Calculated properties

[r²SCAN+rVV10] an antiparallel bilayer of MoSe2 in AbA BaB stacking, sites lettered from the bottom, anions in capitals (remark: not checked against measurements): calculated band gap = 1.36 eV
[r²SCAN+rVV10] a-Al2O3 slab with 7.2 surface OH per nm², reaction BuPO3H2 → O2P(OH)Bu* + H* (by O-H scission; BuPO3H2 = butylphosphonic acid), 1.11 nm² periodic slab model (remark: this method missed its lab check on barriers; one patch of a glass that a learned potential made; other bonds change too; the slab has a lower form): activation barrier from the adsorbed state = 0.83 eV, ΔE‡ relative to the separated reactants = -1.78 eV
[r²SCAN] amorphous In-Ga-Zn oxide (In:Ga:Zn = 2:3:1), O atom (neighbours Ga at 1.81 Å (which has 3 O), Ga at 1.86 Å (4 O), In at 2.23 Å (6 O); 3.09 Å from the defect) at an O vacancy (charge +1; the missing O was bonded to 2 In and 2 Ga; nearest metals Ga at 1.9 Å, In at 2.0 Å, In at 2.6 Å, Ga at 2.7 Å and Zn at 3.0 Å) (remark: a learned potential made the glass; this form is never the stable one in HSE06): s-like net spin within the atom's PAW radius = 0.006 electrons, p-orbital spin population in the atom's PAW sphere = 0.084 electrons
[HSE06] 3C-silicon carbide, Zr_C: minimum stable charge q_min = 0.00 e
[rev-vdW-DF2] SiClN(CH3)2(ads) on CoSi2(111) with Si termination (remark: this method missed its lab check): E_f vs. CH4(g), NH3(g), SiH4(g), HCl(g) and H2(g) = -0.61 eV
[r²SCAN+rVV10] ZrCp(NMe2)3 adsorbed on amorphous Si3N4 with 4.3 NH2 and 4.3 NH per nm², molecular adsorption, coverage 0.86 nm⁻² (remark: not checked against measurements; partly dissociated, with a bond stretched by over 18%; one small patch, and a learned potential made the glass; the surface is metastable, as it has a lower form; a bond of the surface opens): adsorption energy (negative if bound) = -1.65 eV
[r²SCAN] amorphous InGaZnO4 (cooled at 3 K/ps), O atom (bonded to 2 In and 1 Ga; 3.13 Å from the defect) at an O vacancy holding one H (charge -1; as H on metal; the missing O was bonded to 2 In and 1 Ga; nearest metals Ga at 1.5 Å, In at 1.8 Å, In at 2.3 Å, Zn at 3.1 Å and Zn at 3.2 Å) (remark: such values missed their lab check; a learned potential made the glass; it may ionize in a larger cell; metals trap two of the electrons, and in HSE06 such forms are almost never as stable as charge +1): ¹⁷O quadrupole coupling C_Q (eQV_zz/h) = 4.65 MHz, EFG asymmetry parameter η = 0.39
[ωB97M-V/SMD//B3LYP-D4] H3PO4 attack in water that cleaves the Si–N bond at the Si(OH)-NH corner of a Si4(NH)6 cage (a model of silicon nitride with the other corners H-capped), 1 M etchant, 3 more waters treated explicitly, associative channel (remark: this method missed its lab check): reactant-complex free energy at 25 °C, referenced to the free reactants = -13.3 kJ/mol, first transition-state free energy referenced to the reactants at infinite separation (silicon–oxygen bond formation, 25 °C) = -2.8 kJ/mol, ΔGIM relative to the sum of the isolated reactants (adduct intermediate, T = 25 °C) = -25.7 kJ/mol, free energy of the second transition state (Si–N bond breaking) relative to the isolated reactants at 25 °C = -17.0 kJ/mol, Gibbs free energy change from the separated reactants to the product complex at 25 °C = -123.5 kJ/mol
[HISS] V_O with added H near the a-HfO2/a-InGaZn4O7 interface, a-HfO2 side of interface 1, d = 5.4 Å (remark: one site in one model; shallow levels aren't counted; the passivant doesn't stay bonded at the defect; the defect moves or rebonds away from this site): Fermi-level-independent charge state in the band gap of amorphous InGaZn4O7 = 3 e
[r²SCAN+rVV10] ytterbium-doped tetragonal ZrO2 (space group P42/nmc) with Yb on 6.25% of its cation sites and compensating vacancies on 1.56% of its O sites, cell and ions relaxed to zero stress, single Zr30Yb2O63 SQS cell (remark: not checked against measurements): short lattice constant of the pseudocubic cell = 5.093 Å, bpc (apc ≤ bpc ≤ cpc) = 5.098 Å, longest pseudocubic axis = 5.178 Å
[r²SCAN] Σ99 (771)[1-10] symmetric tilt grain boundary in diamond-cubic Si (remark: not checked against measurements; a lower structure may exist; may depend on the cell's size): work of separation = 2.99 J m⁻²
[r²SCAN] amorphous multicomponent oxide with In, Ga and Zn cations in a mole ratio of 3:1:2, Zn atom (neighbours O at 1.95, 1.96 and 1.96 Å; nearest metal Ga at 2.89 Å; 1.72 Å from the defect) at an O vacancy holding one H (charge 0; as H on metal; the missing O was bonded to 3 In and 1 Ga; nearest metals Zn at 1.7 Å, Ga at 1.8 Å, In at 2.5 Å, Zn at 2.9 Å and Zn at 3.5 Å) (remark: a learned potential made the glass; this form is never the stable one in HSE06): s-like net spin within the atom's PAW radius = 0.035 electrons, p-orbital spin population in the atom's PAW sphere = 0.041 electrons, d contribution to the atomic spin moment inside the PAW sphere = 0.009 electrons